First-principles data

1. a shorted capacitor of tetragonal (P4mm) PbTiO3 (001) between VN(001) electrodes, 17 cation planes thick, ending in PbO, rock-salt VN strained to fit the film, abrupt single-domain model, at the interface that the polarization points toward: r2SCAN+rVV10 (remark: not checked against measurements; the electrode is strained by up to 5.3%) areal density of contacts from the film's Pb to the electrode's V 6.6 per nm², shortest length of contacts from the film's Pb to the electrode's V 2.89 Å, mean length of contacts from the film's Pb to the electrode's V 2.89 Å